First-principles data

compound; space group; system; method; remark; result; measured
triclinic Fe1 Hg3 O6; P1̄; -; DFT-r2SCAN; -; volume 15 Å³/atom; -
hexagonal Be1 Li1 Sb1; P6₃mc; -; r²SCAN+rVV10; -; ΔHf -0.3 eV atom⁻¹; -
tetragonal Ag1 I1 Rb2; P4/mmm; -; DFT-r2SCAN; -; electronic dielectric permittivity εel (r2SCAN meta-GGA) 3.75; -
orthorhombic Ag1 S3 U1; Pnma; -; DFT-HSE06; -; "calculated direct band gap 1.67 eV; calculated band gap with SOC 1.35 eV"; -
hexagonal Li1 O8 Sc1 Sn3; P6₃mc; -; DFT-HSE06; -; calculated band gap Eg 4.5 eV; -
tetragonal Cd1 Cu1 In1 Mg1 Te4; I4̄; bands: hse06, direction: fastest, kelvin: 300, field: 100, length: 50; ensemble Monte Carlo (on r²SCAN's valleys corrected by HSE06); -; "average electron transit velocity for the first 50 nm traveled in a 100 kV/cm field 2.50 10⁷ cm/s; μe along the field (Monte Carlo) 1200 cm2/V·s"; -
SrGa2TiN4; P3121; -; DFT-HSE06; -; calculated band gap Eg 3.4 eV; -
triclinic Hg1 O5 Ti2; P1̄; -; r²SCANh; -; "calculated direct band gap 4.51 eV; volumetric mass density 4.09 g cm⁻³"; -
arsenopyrite-type iridium pernitride; -; -; DFT-r2SCAN; -; "elastic shear modulus 226 GPa; E 562 GPa"; -
OsBeGe; P3112; -; DFT-HSE06; -; "calculated direct band gap 1.01 eV; calculated band gap with SOC 0.78 eV"; -
trigonal Al1 Ga2; P3̄m1; -; DFT-r2SCAN; -; ΔHf 0.1 eV atom⁻¹; -
Al2Si; Immm; -; DFT-r2SCAN; -; "transport spin polarization (negative if minority spins dominate) 0.00 %; ωp,min over all directions 11.70 eV; max. eigenvalue of the ωp tensor 12.92 eV; ρ × λ 5.1 10⁻¹⁶ Ω m²; ρλ figure of merit along the optimum axis 4.9 10⁻¹⁶ Ω m²; resistivity scaling figure of merit ρ0 × λ (worst axis) 5.6 10⁻¹⁶ Ω m²"; -
DyCuCd; P-62m; -; DFT-r2SCAN; -; volume 20 Å³/atom; -
Cu2AuGa8; P4/mmm; -; DFT-r2SCAN; -; compression modulus 83 GPa; -
monoclinic As1 Ca1 O5 V1; P2₁; -; DFT-HSE06; -; "phonon MFP at 50% of cumulative κL at 300 K from the HSE06 Boltzmann transport equation 7.8 nm; fractional four-phonon scattering rate Γ4/Γ_tot of heat-carrying phonons at 300 K from the HSE06 Boltzmann transport equation (BTE) 14.7 %"; -
rhombohedral Hg1 Se3 Sn2; R3m; -; HSEsol; -; volume 28 Å³/atom; -
tetragonal SnSe₂ (tin diselenide); P4₂/nmc; -; r²SCAN+rVV10; -; compression modulus 28 GPa; -
tetragonal Fe2 O3 Pr2 Te2; I4/mmm; double counting: following, bands: pbesol, kelvin: 600, wavelength: 633; PBEsol+DMFT at 600 K with no U on the anions; 4f levels left out; "paramagnetic band gap in the DMFT optical calculation 1.2 eV; DMFT reflectance at 633 nm 27 %; α(633 nm) from DMFT 2.4 per μm; photon energy at which an insulator's DMFT absorption coefficient reaches 5 μm⁻¹ 2.2 eV; solar absorptance αs of a 200 nm thick film (DMFT) 38 %"; -
tetragonal As4 In2 Sn1 Zn1 (100) surface; I4̄; -; r²SCAN+rVV10; -; surface energy γ 0.9 J/m2; -
tetragonal Ge3 In1 Li1; I4̄; -; r²SCAN+rVV10; -; volume 22 Å³/atom; -
cubic Be1 Cu1; P2₁3; spin-orbit: if heavy; linear response in r²SCAN; -; dimensionless e-ph coupling constant 0.72; -
cubic Lu₂O₃ (lutetium oxide); Ia3̄; temperature: 300; DFT-r2SCAN; -; κph ∥ c (300 K, BTE, r2SCAN) 13.81 W/(m K); thermal conductivity = 12.2 W/(m K) (bixbyite, 298 K, undoped)
monoclinic O9 Sn5; P2/m; -; DFT-r2SCAN; -; "elastic shear modulus 68 GPa; E 173 GPa"; -
orthorhombic ordered Ge₀.₇₅Si₀.₂₅O₂; Cmmm; -; DFT-r2SCAN; -; "volumetric mass density 5.81 g cm⁻³; signed distance to the hull of all other phases (positive above) 50 meV atom⁻¹; cohesive energy Ec 5.32 eV atom⁻¹"; -
α-B; R-3m; -; MPB, on r²SCAN with the gap of HSE06; -; min. pitch of two adjacent waveguides operating at 1550 nm 1170 nm; -
rhombohedral Al2 P2 S1 Si4 Zn1; R3m; -; DFT-r2SCAN; -; "volumetric mass density 2.67 g cm⁻³; signed distance to the hull of all other phases (positive above) 41 meV atom⁻¹; cohesive energy Ec 4.16 eV atom⁻¹"; -
spinel cadmium aluminate; -; wavelength: 213, thickness: 1000, diameter: 30, bias: 2, gap: HSE06, bands: semilocal; a photodiode's simulation (drift-diffusion, with HSE06's gap and AMSET on r²SCAN's bands); -; "PD bandwidth 29.93 GHz; photodiode quantum efficiency (QE) at 213 nm 100 %; bandwidth-efficiency product (BEP) 29.93 GHz; photocurrent density at saturation 3543.6 A/cm²"; -
triclinic Be4 Hg1 I10; P1; temperature: 300; DFT-HSE06; -; "maximum directional lattice thermal conductivity κ_lat at T = 300 K (BTE with HSE06 force constants) 0.33 W/(m K); directionally averaged lattice thermal conductivity κL of the isotopically pure crystal at 300 K from the HSE06 phonon BTE 0.27 W/(m K); fractional four-phonon scattering rate Γ4/Γ_tot of heat-carrying phonons at 300 K from the HSE06 Boltzmann transport equation (BTE) 32.0 %; phonon MFP at 50% of cumulative κL at 300 K from the HSE06 Boltzmann transport equation 21.8 nm; lattice thermal conductivity along the a axis at 300 K from the Boltzmann transport equation with HSE06 0.22 W/(m K); phononic thermal conductivity κph parallel to the crystallographic b axis at 300 K from the BTE at the HSE06 level 0.25 W/(m K)"; -
ScNb5C6; C2/m; -; DFT-PBEsol; -; total magnetic moment per atom 0.0 μB per atom; -
triclinic Mg8 Mn2 Ni3 O13; P1; -; DFT-r2SCAN; -; volume 9 Å³/atom; -
cubic Hf1 Ru2 Si1; Fm3̄m; -; DFT-HSE06; -; calculated direct band gap 0.92 eV; -
α-lead fluoride (001) surface; -; -; r²SCAN+rVV10; -; surface energy γ 0.4 J/m2; -